[PET-MAD-S 1.6 (machine-learned potential)] RuRh2In3 (I4/mmm), +0.75% biaxial strain in the (001) plane: energy relative to the unstrained cell = 1.418 meV/atom, mean in-plane stress, positive in tension = 1.844 GPa
[r²SCAN+SOC] Ta₂Au₂C (R3̄m): formation energy = -0.42 eV/atom
[r2SCAN] KFeO₃ (R3̄): calculated smallest direct gap = 1.464 eV
[rMS-RPBEl] C2H12Ga2N2 (P21/c), +0.75% shear strain between [001] and [010] (remark: doubtful): hole mass (harmonic mean over directions) = 4.509 m_e
[PBEsol] IrCo₄Pt₂ (R3m): volume = 12.6 Å³/atom
[PBEsol] ScZrP₂ (Imma): volume = 17.9 Å³/atom
[PBEsol+DMFT] Mn₁₄FeAl (Amm2): largest lasting moment of a d shell in the paramagnet = 0.721 μB, largest instantaneous moment of a d shell = 2.145 μB, mass enhancement of the quasiparticles = 1.677
[rVV10] Zr2SSe3 (Pmm2): volume = 25.3 Å³/atom
[r2SCAN] RuPd₅ (C2/m), +1.6% [100] uniaxial strain: volume = 14.8 Å³/atom
[evGW0@r²SCAN] BaLi₄Sb₂ (R3̄m), strained +6.75% in shear between [0001] and [112̄0]: calculated band gap = 1.13 eV
[r2SCAN] Mg₂TiSiN₄ (Pmn2₁), biaxial ε_∥ = +1%, (001) plane: calculated band gap = 3.00 eV
[r2SCAN] Nb₂WO₈ (Cm): reflectance at 589 nm = 18.24 %, refractive index at 589 nm = 2.491, extinction coefficient at 589 nm = 0.011, refractive index at 193 nm = 1.410, extinction coefficient at 193 nm = 1.414
[r²SCAN+D3(BJ)] IrGe (P2₁/c): density of states within about 0.2 eV of the Fermi level = 0.121 states/eV per atom
[r2SCAN] InCuAl₂O₄ (P6̄m2), -0.75% [112̄0] uniaxial strain (remark: without LO-TO splitting): highest zone-center phonon frequency = 815 cm-1
[r²SCAN-L] Mo6AlSi (P4/mmm): formation energy = 0.06 eV/atom
[HSE06] Ca2RuCoSn4 (Amm2), +1% biaxial strain in the (001) plane: volume = 21.8 Å³/atom